Ti$_{3}$WSi$_{8}$ in C222, neutral vacant Si site (Va$_{\mathrm{Si}}$) (next to 9 Si, 4 Ti and 1 W), 24-atom supercell by HISS+SOC => DOS near E$_{F}$ (about ±0.4 eV) 0.269 states/eV per atom
V$_{3}$NiO$_{8}$ in C2, neutral Ni antisite on the vanadium site (Ni$_{\mathrm{V}}$) (site 1 of 2), 24-atom supercell by DFT-PBEsol => DOS near E$_{F}$ (about ±0.4 eV) 0.334 states/eV per atom, near-E$_{F}$ spin polarization -98.36 %, net magnetic moment of the simulation cell (spin only) 7 μ_B, highest spin magnetic moment among all atomic sites 1.635 μ_B
TaZnAl$_{2}$ in P4/mmm, Mo atom occupying a Ta lattice site (Mo$_{\mathrm{Ta}}$), substitution level 1/8 by DFT (LDA) => DOS near E$_{F}$ (about ±0.4 eV) 0.477 states/eV per atom
Zr$_{3}$Nb$_{2}$N$_{5}$ in C2/m, neutral Nb antisite on the Zr site (Nb$_{\mathrm{Zr}}$) (site 1 of 2), 30-atom supercell by rev-vdW-DF2 => DOS near E$_{F}$ (about ±0.4 eV) 0.321 states/eV per atom
La$_{2}$CrIr$_{3}$P$_{4}$ in P$\bar{4}$m2 by mBEEF (remark: not the ground state) => DOS near E$_{F}$ (about ±0.4 eV) 0.351 states/eV per atom, near-E$_{F}$ spin polarization 6.64 %, highest spin magnetic moment among all atomic sites 3.180 μ_B
Ba$_{5}$Ga$_{2}$Sb in Fmmm by r2SCAN+SOC => DOS near E$_{F}$ (about ±0.4 eV) 0.859 states/eV per atom
W2NiP3 in C2/m by r2SCAN+SOC => DOS near E$_{F}$ (about ±0.4 eV) 0.415 states/eV per atom
LaZnGe in I$\bar{4}$m2 by WC => DOS near E$_{F}$ (about ±0.4 eV) 0.544 states/eV per atom